Computed values

ordered Mg$_{0.4}$Zn$_{0.6}$O [#160] by PBEsol => V/N 11.9 Å^3/atom
ordered Ga$_{0.5}$Al$_{0.5}$P [#156], [11$\bar{2}$0] axis strained uniaxially by -3% by PBEsol => V/N 20.0 Å^3/atom